ordered Mg0.5Cd0.25Zn0.25Te (space group Amm2), Cu(Cd), substituted fraction x = 1/4
functional: PBEsol
remark: doubtful
substitution energy: 1.37 eV

BaNi2Si (space group R-3m), (10-10)-oriented surface, film thickness 11.6 Å
functional: HSE06
remark: doubtful: it includes the strain energy of another functional's geometry
γ_surf: 1.19 J/m²

Au5Ag4Al (space group P4/mmm), (110) surface, 6.2 Å film
functional: HSE06
calculated band-gap energy: 0.00 eV

Ni3Sb (space group I4/mmm), (100) surface, 7.3 Å film
functional: LDA
remark: doubtful: it includes the strain energy of another functional's geometry
γ_surf: 2.16 J/m²

La2SnI2 (space group P-3m1), sheet, 2 monolayers
functional: HSEsol
VBM depth below vacuum: 4.73 eV

Ta4W3Mo4 (space group C2/m)
functional: LDA
remark: doubtful: it includes the strain energy of another functional's geometry
formation energy from the elements: -0.09 eV atom⁻¹

Ru2Si (space group Pnma), Mn(Si), substituted fraction x = 1/8
functional: r2SCAN
electronic density of states near the Fermi level (within about 0.4 eV): 0.717 states/eV per atom

ordered Cd0.6Hg0.4Se0.6S0.4 (space group Cm)
functional: Stillinger-Weber (force field)
mean atomic volume: 26.7 Å³ per atom